At the ωB97M-V/SMD//B3LYP-D4 with 12 explicit outer waters level, the aqueous complexation of [MoO2(OH)2(H2O)] by C6H6O to produce [MoO2(C6H5O)(OH)(H2O)2] (ligand, in any protonation state: phenolate) (remark: not checked against measurements, and ωB97M-V/SMD's mean absolute error on binding constants is 1.8 log units) shows a log10 of the equilibrium constant at 25 °C of 2.4 and a standard Gibbs energy of reaction at 25 °C of -13.9 kJ/mol.

At the DD-PBE0 level, an O vacancy in amorphous In-Zn oxide (In:Zn = 1:5) (150-atom sample no. 4, Fermi level at the conduction band minimum, against ½O2) (remark: a learned potential made the glass; not checked against measurements; corrected for the glass's own relaxation) shows a formation energy at the most stable site (charge +2) of 2.36 eV and a formation energy at the most stable site (charge 0) of 2.77 eV.

According to ωB97M-V/C-PCM//B3LYP-D4, Si-Si scission by HCl(aq) (Si model cluster: Si(OH)3-SiH3) (3 additional explicit water molecules, 1 M preassociated etchant, direct pathway without adduct formation) (remark: this method missed its lab check) has a Gibbs energy of the reactant complex relative to the separated reactants (25 °C) of 14.1 kJ/mol, a Gibbs energy of the transition state relative to the separated reactants (Si-Cl forms, Si-Si breaks and 2 H transfers, 25 °C) of 126.3 kJ/mol and a Gibbs energy of the product complex relative to the separated reactants (25 °C) of -74.7 kJ/mol.

According to transition-state theory on rev-vdW-DF2//r2SCAN+rVV10, the reaction HfCp(NMe2)3 → Hf(C5H5)(NMe2)2* + NMe2* (HfCp(NMe2)3 = (cyclopentadienyl)tris(dimethylamido)hafnium) at a full inhibitor layer of 1,3-dimethylimidazol-2-ylidene (bound by IMe → C5H7N2* + ½ H2; 3.4 per nm²) on clean (110) facet of W (surface cell area 1.48 nm², p = 10 Pa) (remark: not checked against measurements; from a constrained structure, not a true saddle; the final products' energy is unknown; the inhibitors move aside, over an unknown barrier; with estimated vibrations) has a log10 of the net rate per site in s⁻¹, ignoring competing reactions (150 °C) of -65.9, a log10 of the net rate per site in s⁻¹, ignoring competing reactions (250 °C) of -54.7 and a log10 of the net rate per site in s⁻¹, ignoring competing reactions (350 °C) of -47.0.

At the ωB97M-V/SMD//B3LYP-D4 level, the cleavage by aqueous H3PO4 of the Ti–N bond in a Ti(OH)3-NHTi(OH)3 cluster modeling the oxidized surface of titanium nitride (with 3 extra explicit water molecules and 1 M etchant, route where the new group first attaches to the metal) (remark: this method missed its lab check; includes the metal's uptake of water; the metal may hold too few waters; forms with a further bridge, which can be much lower, were left out) shows a Gibbs energy of the reactant complex relative to the separated reactants (25 °C) of -15.9 kJ/mol, a Gibbs energy of the first transition state relative to the separated reactants (Ti-O forms, 25 °C) of -4.9 kJ/mol, a Gibbs energy of the intermediate relative to the separated reactants (with the bond whole and a new group other than water on the metal, 25 °C) of -64.5 kJ/mol, a Gibbs energy of the second transition state relative to the separated reactants (Ti-N breaks, 25 °C) of -22.7 kJ/mol and a Gibbs energy of the product complex relative to the separated reactants (25 °C) of -76.5 kJ/mol.

According to r2SCAN-D4/SMD//B3LYP-D4, the aqueous cleavage of the Si-F bond of Si(OH)3-F by water (helped by F⁻) (associative pathway, 3 additional explicit waters, etchant concentration 1 mol/L) (remark: this method missed its lab check) has a Gibbs energy barrier at 25 °C (largest rise from the reactants or any minimum reached first) of 53.6 kJ/mol and a log10 of the Eyring rate per bond in s⁻¹ (25 °C, 1 mol/L of etchant) of 3.4.

At the ωB97M-V/SMD//B3LYP-D4 level, the SiF3-OB(OH)2 + OH⁻ reaction in water (Si–O cleavage, borosilicate glass cluster model) (associative pathway, 3 additional explicit waters, etchant concentration 1 mol/L) (remark: this method missed its lab check; the change with temperature is unreliable) shows a Gibbs energy barrier at 80 °C (largest rise from the reactants or any minimum reached first) of 66.9 kJ/mol and a log10 of the Eyring rate per bond in s⁻¹ (80 °C, 1 mol/L of etchant) of 3.0.

At the r2SCAN+rVV10 level, a free-standing (111) film of 5 cation layers cut from monoclinic (P21/c) HfO2 (with 4 HF taken up on each face per 49 Å² cell) (remark: not checked against measurements) shows a spacing between cation layers 1 and 2 (counted from the surface, mean of both faces) of 2.811 Å and a spacing between cation layers 2 and 3 (counted from the surface, mean of both faces) of 2.815 Å.

At the r2SCAN with half a core hole level, a hydroxyl's O at interstitial H (charge +1) in a-InGaZnO4 (low density, 5.53 g/cc) (remark: such values missed their lab check; a learned potential made the glass; some sites aren't minima in HSE06; some sites include a lasting rearrangement of the glass) shows a centroid of the O K-edge absorption (over 528 to 548 eV, with 1 eV broadening, calibrated to ZnO's measured peak, highest of 16 sites) of 540.59 eV, a scatter (1σ) of the centroid of the O K-edge absorption (over 16 sites) of 0.21 eV, a shift of the onset of the O K-edge absorption (relative to the same atom without the defect, mean over 16 sites) of 1.85 eV, a shift of the onset of the O K-edge absorption (relative to the same atom without the defect, lowest of 16 sites) of 1.25 eV, a shift of the onset of the O K-edge absorption (relative to the same atom without the defect, highest of 16 sites) of 2.42 eV and a scatter (1σ) of the shift of the onset of the O K-edge absorption (over 16 sites) of 0.30 eV.

According to HISS, a dangling bond on an O atom bonded to two Hf, near the interface between amorphous HfO2 and 1L WS2 (1.4 Å into the a-HfO2 from interface 2) (remark: one site in one model; shallow levels aren't counted) has a stable charge with the Fermi level at the VBM of monolayer WS2 of 0.00 e and a stable charge with the Fermi level at the CBM of monolayer WS2 of -1 e.

At the transition-state theory on ωB97M-V//r2SCAN+rVV10 level, the reaction Ru(chd)(CO)3 → Ru(chd)(CO)2* + CO (Ru(chd)(CO)3 = tricarbonyl(1,3-cyclohexadiene)ruthenium) on amorphous Ta2O5 with 4.7 OH per nm² (1.27 nm² cell, gas at 10 Pa) (remark: r2SCAN+rVV10 missed its lab check on sticking probabilities; a lower path may exist; one patch of a glass that a learned potential made; the slab has a lower form) shows a log10 of the net rate per site in s⁻¹, ignoring competing reactions (150 °C) of -7.7, a log10 of the net rate per site in s⁻¹, ignoring competing reactions (250 °C) of -6.5, a log10 of the net rate per site in s⁻¹, ignoring competing reactions (350 °C) of -5.6 and a log10 of the net rate per site in s⁻¹, ignoring competing reactions (450 °C) of -5.0.

At the RPBE//rev-vdW-DF2 level, the reaction cyclo[C(CH2CH3)(SiH)CHCHCHCH]* → cyclo[C(CH2CH3)(Si)CHCHCHCH]* + H* on Ni-terminated δ-Ni2Si(100) (axes b < a < c) (remark: not checked against measurements) shows a reaction energy (each species adsorbed separately) of -0.21 eV.

At the HSE06 on r2SCAN geometries level, an O atom (bonded to 2 Ga and 2 Zn; 3.07 Å from the defect) at interstitial H (charge -1; as H on metal; nearest metals Zn at 1.7 Å, Zn at 1.7 Å, In at 3.0 Å, In at 3.2 Å and Ga at 3.3 Å) in amorphous indium gallium zinc oxide with an atomic ratio of In:Ga:Zn = 3:1:2 (remark: such values missed their lab check; a learned potential made the glass; the structure isn't a minimum in HSE06; usually not the lowest form at this charge; includes a lasting rearrangement of the glass; the sign means little, as η is near 1) shows a quadrupole coupling C_Q of ¹⁷O of -2.19 MHz.

According to r²SCAN, the Σ77 (8-23)[11-2] symmetric tilt grain boundary in fcc Ir (remark: not checked against measurements) has a work of separation of 4.68 J/m².

At the rev-vdW-DF2//r2SCAN+rVV10 level, the etch step (*O)3Hf(OH) + HCl(g) → (*O)3HfCl + H2O(g) (HCl replacing OH; Hf in place of the reacting Si atom) on low-cristobalite SiO2(101) carrying 4.9 single silanol (≡Si–OH) sites per nm² (lateral cell size: 1.63 nm²) (remark: r2SCAN+rVV10 missed its lab check on barriers; a higher saddle may lie on the way; the saddle covers only a later part of the step) shows an activation barrier (from the start of the path) of 0.55 eV, a transition-state energy (relative to the separated reactants) of -0.81 eV and an overall barrier (largest rise from any state to a later one, desorption included) of 1.02 eV.

At the HSE06 ΔSCF on r2SCAN geometries level, an O atom (neighbours Zn at 2.05 Å (which has 4 O), Zn at 2.07 Å (4 O), In at 2.26 Å (6 O), In at 2.37 Å (6 O); 3.35 Å from the defect) at an O vacancy holding one H (charge -1; as H on metal; the missing O was bonded to 4 In; nearest metals In at 1.9 Å, In at 2.1 Å, In at 2.3 Å, In at 2.6 Å and Zn at 3.1 Å) in amorphous In-Zn mixed oxide with a molar In-to-Zn ratio of 1:1 (remark: not checked against measurements; a learned potential made the glass; it may ionize in a larger cell; metals trap two of the electrons, and in HSE06 such forms are almost never as stable as charge +1; without the cell's charged background, about 0.2 eV higher per unit of positive charge) shows a core-level O 1s binding-energy shift (relative to its element's mean in the defect-free film) of -0.78 eV.

At the HSE level, vacant O site in amorphous In–Ga–Zn oxide (In:Ga:Zn = 4:1:1) (O site with 3 In + 1 Zn neighbours, averaged over 4 sites) (remark: a learned potential made the glass; probably too shallow; leaves out levels buried in the valence band; some of its traps are shallow in r2SCAN, and may ionise in a larger cell) shows a filled Kohn-Sham defect level relative to the conduction band minimum (charge 0) of -0.56 eV.

At the GGA-PBEsol level, wurtzite Ga0.75Sc0.25N with oxygen substituted on 12.5% of anion sites and a compensating cation-vacancy concentration of 4.17% of cation sites (zero stress, one Ga34Sc12N42O6 special quasirandom structure (SQS), single-domain) (remark: the same calculation in r2SCAN+rVV10 missed its lab check) shows a piezoelectric constant d33 of 9.4 pm/V, a piezoelectric constant d31 of -3.5 pm/V, a piezoelectric constant d15 of -3.3 pm/V and a piezoelectric constant d33,f of a clamped film (along c) of 6.32 pm/V.

According to r2SCAN+rVV10, yttrium and tantalum co-doped tetragonal-phase HfO2 (P42/nmc), at 12.5% and 12.5% of cation sites, respectively (fully relaxed, single Hf24Y4Ta4O64 SQS) (remark: the tetragonal cell is distorted, and is tetragonal only on average) has an effective coordination number of O of 3.2 and a mean bond length of O of 2.130 Å.

According to RPBE on rescaled r2SCAN geometries, a free-standing 3 nm thick (101) film of CuAl2 (I4/mcm) (48 atomic layers, both faces Al-terminated and cut 0.34 Å above the next Cu layer, 300 K, current along [010]) (remark: not checked against measurements) has a ballistic conductance per width (Fermi level shifted by -0.2 eV) of 23.5 G₀/nm, a ballistic conductance per width (Fermi level shifted by -0.1 eV) of 24.2 G₀/nm, a ballistic conductance per width (Fermi level shifted by +0.1 eV) of 22.7 G₀/nm and a ballistic conductance per width (Fermi level shifted by +0.2 eV) of 23.1 G₀/nm.

At the r2SCAN+rVV10//rev-vdW-DF2 level, CH2C(O)CC(CH)O adsorbed on Mo(110) (remark: the same calculation in rev-vdW-DF2 missed its lab check) shows a formation energy (against CH4(g), H2O(g) and H2(g)) of 4.59 eV.

According to r2SCAN+rVV10, the reaction Si-O + H2 → Si-H + H-O of one molecule with one Si-O bond in amorphous Si36O75H6 cell representing SiO2 with one OH per six silicon atoms (breaking one 1.63 Å bond, chosen for its low saddle-point energy, between an attacked Si with 4 O ligands and a leaving O linking 2 Si at an angle of 138°) (remark: this method missed its lab check on reaction energies; the glass is a bond-switching model) has a reaction energy (from the free gas and the empty glass, negative if favourable) of 0.82 eV.

At the r2SCAN-D4/SMD//B3LYP-D4 with no outer waters level, the aqueous conversion of [Fe(C2HO4)(H2O)5]²⁺ (octahedral, sextet, ligand bound by 1 carboxyl O, protonated at carboxyl O) to [Fe(C2HO4)(H2O)4]²⁺ (octahedral, sextet, ligand bound by 2 carboxyl O, protonated at carboxyl O) (balanced by liquid water; ligand, in any protonation state: oxalate) (remark: not checked against measurements) shows a standard Gibbs energy change at 25 °C of -4.5 kJ/mol.

At the ωB97M-V//ωB97X-D3(BJ) level, the gas-phase reaction HfCpCl3 + C6H5OH → Hf(OC6H5)CpCl2 + HCl (second reactant: a molecular model of a phenolic hydroxyl; surface modeled: an oxidised carbon mask, or a resist) shows a Eckart tunneling factor at the highest transition state (100 °C) of 1, a Eckart tunneling factor at the highest transition state (200 °C) of 1, a Eckart tunneling factor at the highest transition state (300 °C) of 1 and a Eckart tunneling factor at the highest transition state (400 °C) of 1.

At the ωB97M-V//ωB97X-D3(BJ) level, gaseous Si(NMe2)3 (name: tris(dimethylamido)silicon) (remark: not checked against measurements) shows a vertical ionization energy of 6.04 eV, an adiabatic ionization energy of 4.78 eV, a vertical electron affinity of 0.10 eV, an adiabatic electron affinity of 1.13 eV and an anion vertical detachment energy of 1.87 eV.

At the B2GP-PLYP-D3(BJ)//ωB97X-D3(BJ) level, the gas-phase dissociative electron attachment e⁻ + WO(OMe) → WO⁻ + OCH3 (remark: not checked against measurements) shows a thermochemical threshold energy at 0 K of 3.60 eV.

According to PBEsol on r2SCAN+rVV10 geometries, the perovskite modification of SrHfO3 (film orientation: (001), biaxial strain: -3%, SG: I4/mcm, axes: pseudocubic, a ≤ b) (remark: not checked against measurements) has a mean Born effective charge of O along a of -2.72 e, a mean Born effective charge of O along b of -2.72 e and a mean Born effective charge of O along c of -2.78 e.

According to transition-state theory on RPBE//r2SCAN+rVV10, the etch step (*Ge)GeCl3 + H(g) → *Ge• + GeHCl3(g) (H• breaking the last Ge-Ge back bond; once the site has reacted with 2 Cl2) on Ge(100)-(2×1), with one Cl on each dimer atom (1.28 nm² cell) (remark: r2SCAN+rVV10 missed its lab check on barriers; includes the strain of a crowded layer; semilocal DFT tends to lower or remove radicals' barriers) has a log10 of the rate of crossing the barrier in s⁻¹ (from the gas at 1 Torr, per free site, 25 °C) of -2.3, a log10 of the rate of crossing the barrier in s⁻¹ (from the gas at 1 Torr, per free site, 250 °C) of 0.9 and a log10 of the rate of crossing the barrier in s⁻¹ (from the gas at 1 Torr, per free site, 600 °C) of 2.6.

At the DD-RSH-CAM level, Br on Se's site in 2H-WSe2 (P63/mmc) (remark: not converged with the cell's size; this method missed its lab check) shows a transition level above valence band (+1/0) of 1.23 eV and a transition level below conduction band (+1/0) of 0.28 eV.

According to ωB97M-V/SMD//B3LYP-D4 with 12 explicit outer waters, C6H4O2²⁻ dissolved in water (singlet; ligand, in any protonation state: catecholate) has a mean total intrinsic atomic orbital charge on the outer waters of -0.67 e.

At the ωB97M-V/C-PCM//B3LYP-D4 level, OH⁻-induced rupture of the Ge–H bond of GeH3-H in aqueous media (associative pathway, 3 additional explicit waters, etchant concentration 1 mol/L) (remark: this method missed its lab check; the change with temperature is unreliable; rough, as its top isn't a saddle; ωB97M-V's barriers for Ge and SiGe are far above those from measured etch rates) shows a log10 of the Eyring rate per bond in s⁻¹ (80 °C, 1 mol/L of etchant) of -5.5.

At the GGA-PBEsol level, wurtzite Al0.67Sc0.33N with La on 16.7% of the cation sites ((0001) film at +2% biaxial strain, one quasi-random Al24Sc16La8N48 cell) (remark: not checked against measurements) shows a lattice constant a of 3.488 Å and a lattice constant c of 4.997 Å.